Simulation summary

Q: What does GGA-PBEsol give for Rh incorporated on the Cu sublattice (RhCu) (next to 8 Cu) in β1-Cu3Al (space group Fm-3m) (sublattice concentration 1/24)?
A: The density of states within about 0.4 eV of the Fermi level is 0.267 states/eV per atom.

Task: estimate the r²SCAN result for V2CoPd (space group P4/mmm).
Answer: density of states within about 0.4 eV of the Fermi level 0.988 states/eV per atom

Q: What does GGA-PBEsol give for Au3Ag (space group I4/mmm)?
A: The density of states within about 0.4 eV of the Fermi level is 0.277 states/eV per atom.

Q: What does HSE give for Zn incorporated on the Ga sublattice (ZnGa) (site 1 of 4) in La2AgGa10 (space group C2/m) (sublattice concentration 1/40)?
A: The density of states within about 0.4 eV of the Fermi level is 0.233 states/eV per atom.

Task: estimate the SOGGA result for Rb incorporated on the Ba sublattice (RbBa) in BaFeO3 (space group Pm-3m) (sublattice concentration 1/7).
Answer: density of states within about 0.4 eV of the Fermi level 0.281 states/eV per atom, spin polarisation near the Fermi level -17.60 %, net spin moment of the cell 24.57 μB and largest spin moment on one atom 2.842 μB

Task: estimate the vdW-DF3-opt2 result for SnAg2InBi (space group P3m1).
Answer: density of states within about 0.4 eV of the Fermi level 0.393 states/eV per atom

Q: What does r²SCAN give for FeTi2Si2 (space group C2/m) (remark: doubtful: the average over energy may be far from the value at the Fermi level itself, and can even change the other way)?
A: The density of states within about 0.4 eV of the Fermi level is 0.593 states/eV per atom.

Q: What does HSE12s give for Sc incorporated on the Nb sublattice (ScNb) in Nb3In (space group Pm-3n) (sublattice concentration 1/24)?
A: The density of states within about 0.4 eV of the Fermi level is 0.914 states/eV per atom.

Task: estimate the HSE result for Y4Al3Zn3 (space group Amm2).
Answer: density of states within about 0.4 eV of the Fermi level 0.514 states/eV per atom

Task: estimate the r²SCAN result for a neutral Mn vacancy in MnRh5 (space group P4/mmm) (48-atom cell).
Answer: density of states within about 0.4 eV of the Fermi level 1.179 states/eV per atom, spin polarisation near the Fermi level 1.70 %, net spin moment of the cell 2.379 μB and largest spin moment on one atom 3.739 μB

Q: What does optPBE-vdW give for Ni incorporated on the Cu sublattice (NiCu) in Y2Rh3Cu (space group R-3m) (sublattice concentration 1/4)?
A: The density of states within about 0.4 eV of the Fermi level is 0.751 states/eV per atom.

Q: What does HSE give for Se incorporated on the Sb sublattice (SeSb) in LaYSbBi (space group R3m) (sublattice concentration 1/7)?
A: The density of states within about 0.4 eV of the Fermi level is 0.114 states/eV per atom.

Q: What does HSE06+D3(BJ) give for TiSn2S2SeTe3 (space group P1)?
A: The density of states within about 0.4 eV of the Fermi level is 0.325 states/eV per atom.

Task: estimate the r²SCAN result for Sn substituting for Ge in CaGe2P2 (space group R-3m) (1 in 14).
Answer: density of states within about 0.4 eV of the Fermi level 0.100 states/eV per atom

Q: What does GGA-PBEsol give for a neutral S vacancy (site 1 of 3) in a sheet of Nb2RhS6 (45-atom cell)?
A: The density of states within about 0.4 eV of the Fermi level is 0.351 states/eV per atom.

Q: What does GGA-PBEsol give for a neutral In-on-Ga antisite (InGa) in CaIn2Ga2 (space group I4/mmm) (25 atoms per supercell)?
A: The density of states within about 0.4 eV of the Fermi level is 0.308 states/eV per atom.

Task: estimate the GGA-PBEsol result for a neutral Pd-on-Ag antisite (8-fold site) in PdAgO3 (space group Cmmm) (30-atom cell) (remark: doubtful: the average over energy may be far from the value at the Fermi level itself, and can even change the other way).
Answer: density of states within about 0.4 eV of the Fermi level 0.417 states/eV per atom

Q: What does DFT-LDA give for a neutral In-on-Ag antisite (6-fold site) in Sr3Ag8In3 (space group C2/m) (28-atom cell)?
A: The density of states within about 0.4 eV of the Fermi level is 0.439 states/eV per atom.

Q: What does MS1 give for YbZn11 (space group I41/amd)?
A: The density of states within about 0.4 eV of the Fermi level is 0.182 states/eV per atom.

Task: estimate the GAM result for Al substituting for Pd (4-fold site) in Pd2Si (space group P31m) (1 in 18).
Answer: density of states within about 0.4 eV of the Fermi level 0.208 states/eV per atom

Task: estimate the HSE12 result for MgScNi (space group P31m).
Answer: density of states within about 0.4 eV of the Fermi level 0.566 states/eV per atom

Q: What does GGA-PBEsol give for TaNb2Mo2Si10 (space group Fmmm)?
A: The density of states within about 0.4 eV of the Fermi level is 0.282 states/eV per atom.

Task: estimate the r²SCAN result for rutile ruthenium(IV) oxide.
Answer: density of states within about 0.4 eV of the Fermi level 0.607 states/eV per atom

Task: estimate the r2SCAN+SOC result for TiTa2Ru6Al3 (space group P-3m1).
Answer: density of states within about 0.4 eV of the Fermi level 0.477 states/eV per atom